DFT results

Crystal  Symmetry  System  Method  Energy relative to the unstrained cell [meV/atom]  Mean in-plane stress, positive in tension [GPa]
half-Heusler PdScSb  -  +1.5% isotropic strain within the (110) plane  DFT (PBEsol)  5.326  2.772
Ba2TiSnO6 (barium titanium tin oxide)  Pmm2  +1.5% biaxial strain parallel to (001), zero out-of-plane strain  MACE-MPA-0 (machine-learned potential)  6.305  4.608
ZnBi intermetallic  Pbca  +3% isotropic strain within the (001) plane  PET-MAD-S 1.6 (machine-learned potential)  10.41  1.995
Bi4O4Cl3Br  Amm2  +3% biaxial strain parallel to (001), zero out-of-plane strain  PBE+D3(BJ)  18.45  4.982
VMnNP  Cc  -1.6% isotropic strain within the (001) plane  MACE-MPA-0 (machine-learned potential)  2.485  -1.937
B2 ZnAu  -  -1.2% isotropic strain within the (001) plane  SevenNet-0 (machine-learned potential)  -0.269  0.210
Ti2SiGe  C2/m  -1.2% biaxial strain in the (001) plane  PET-MAD-S 1.6 (machine-learned potential)  1.727  -2.097
MgZnO2 (magnesium zinc oxide)  P3m1  +2% biaxial strain parallel to (0001), zero out-of-plane strain  PET-OMat-S (machine-learned potential)  8.450  5.289